Calculated properties

We ran DFT-r2SCAN on Sr3MnN3 (space group Cmcm) and found that its hole effective mass along [001] is 0.79 m0, its m*_h,a is 1.1 m0 and its b-axis hole mass m_h,b is 12 m0.
We ran r²SCAN+rVV10 shifted to the HSE06 gap on K2SeBr4 (space group I4/mmm) and found that its n(0) is 2.02, its high-frequency dielectric constant is 4.06, its refractive index at 589 nm is 2.13, its Δn (long-wavelength limit) is 0.546, its Δn(589 nm) is 0.675 and its Abbe value is 11.
We ran r²SCAN+rVV10 on K3NdTb2Te6 (space group #12) and found that its heat of formation is -1.7 eV atom⁻¹.
When La6AgIn (space group #139) is calculated with DFT-r2SCAN, the shear modulus G is 17.1 GPa, the Young's modulus is 44.6 GPa, the Poisson's ratio ν is 0.30, the density ρ is 6.71 g/cm³, the hydrostatic bulk modulus is 37.2 GPa and the universal anisotropy index A^U is 0.45.